When glassy In0.89Si0.11Ox is calculated with r2SCAN with HSE06's shift (remark: a learned potential made the glass), the refractive index at 633 nm is 2.047. We ran r2SCAN with HSE06's shift on glassy Zn0.49Ge0.22Hf0.17Sn0.12O1.51 (remark: a learned potential made the glass) and found that its refractive index at 633 nm is 1.990. We ran r2SCAN with HSE06's shift on glassy zinc tin indium oxide (Sn/(Zn+Sn+In) = 0.32, In/(Zn+Sn+In) = 0.26) (remark: a learned potential made the glass) and found that its refractive index at 633 nm is 2.103. We ran r2SCAN with HSE06's shift on glassy SiH (atomic ratio Si:H = 58:42, ρ = 1.923 g/cm³) (remark: a learned potential made the glass; this method failed a lab check: refractive index) and found that its refractive index at 633 nm is 3.154. We ran r2SCAN with HSE06's shift on glassy Ga0.44Zn0.27Si0.16Sn0.13O1.51 (remark: a learned potential made the glass) and found that its refractive index at 633 nm is 1.856. We ran r2SCAN with HSE06's shift on amorphous Sn57Ga34In9 oxide (remark: a learned potential made the glass) and found that its refractive index at 633 nm is 2.024. We ran r2SCAN with HSE06's shift on Zn0.52Ga0.28Sn0.11Al0.09O1.295 glass (remark: a learned potential made the glass) and found that its refractive index at 633 nm is 1.943. When amorphous In58Sn28Mg14 oxide is calculated with r2SCAN with HSE06's shift (remark: a learned potential made the glass), the refractive index at 633 nm is 2.079. When amorphous In53Zn47 oxide is calculated with r2SCAN with HSE06's shift (remark: a learned potential made the glass), the refractive index at 633 nm is 2.164. We ran r2SCAN with HSE06's shift on amorphous Si-C-H (23 at.% C and 14 at.% H, balance Si, mass density 2.222 g cm⁻³) (remark: a learned potential made the glass; this method failed a lab check: refractive index) and found that its refractive index at 633 nm is 3.421. When amorphous Si-H-C (34 at.% H and 5 at.% C, balance Si, mass density 2.059 g cm⁻³) is calculated with r2SCAN with HSE06's shift (remark: a learned potential made the glass; this method failed a lab check: refractive index), the refractive index at 633 nm is 3.587. When glassy silicon-nitrogen (62 at.% Si and 38 at.% N, ρ = 2.332 g/cm³) is calculated with r2SCAN with HSE06's shift (remark: a learned potential made the glass; this method failed a lab check: refractive index), the refractive index at 633 nm is 2.897.